Simulation summary

We ran r2SCAN+rVV10 on BeAlGe2AsTe [P3m1] and found that its E_f is -0.3 eV per atom.
We ran r2SCAN+U on the neutral oxygen vacancy (V_O) in LiCrSiO4 [Imma] (O-rich regime) and found that its energy of formation is 6.0 eV.
When a (112) slab of Ba3O(CO4) [I4/mcm] (a different cut) is calculated with r2SCAN meta-GGA (remark: may be polar), the surface energy per unit area is 1.1 J m-2.
We ran r2SCANh on Bi3In5O12 [I4_1cd] (without spin polarization) and found that its E_f is -1.5 eV per atom.
When the (110) surface of Ta2Al2GeSi [Amm2] is calculated with r2SCAN meta-GGA, the E_vac − EF is 4.3 eV.
When SmAl4C3N [P2_1/m] is calculated with r2SCAN meta-GGA, the atomic volume is 12 A^3/atom.
We ran r2SCAN+U+rVV10 on NaCo3O6 [C2/m] and found that its maximum local moment m_max is 1.03 Bohr magnetons and its spontaneous magnetization is 0.00 T.
When W2TeSe3 [R3m] is calculated with r2SCAN meta-GGA, the net magnetic moment μ is 0.0 μB per atom.
When Sc2Hf5N8 [I4/mmm] is calculated with r2SCAN meta-GGA, the ρ is 10.02 g cm⁻³, the formation energy with respect to competing phases is 48 meV atom⁻¹, the cohesion energy is 7.20 eV per atom and the density of states at the Fermi energy is 0.13 per eV per atom.
When Zn8In2O11 [Immm] is calculated with HSE06 hybrid DFT, the calculated band gap is 2.2 eV.
When BaCo2Al9 [P6/mmm] is calculated with r2SCAN meta-GGA, the shear modulus is 70 GPa and the Young modulus is 166 GPa.
We ran r2SCAN meta-GGA on KCr27S42 [P-3] (remark: the magnetic order is undecided) and found that its net magnetic moment μ is 0.8 μB per atom.
When NaNb6Ge6Sb6 [P4/nmm] is calculated with r2SCAN+rVV10, the E_f is -0.4 eV per atom.
We ran HSE06 hybrid DFT on Rb2CeS3 [C2/m] and found that its calculated minimum direct band gap is 2.22 eV.
We ran r2SCAN meta-GGA on Hf3Cu2Ag [Fd-3m] and found that its atomic volume is 18 A^3/atom.
We ran r2SCAN meta-GGA on Dy7As3Se6 [P-31m] and found that its K0 is 55 GPa.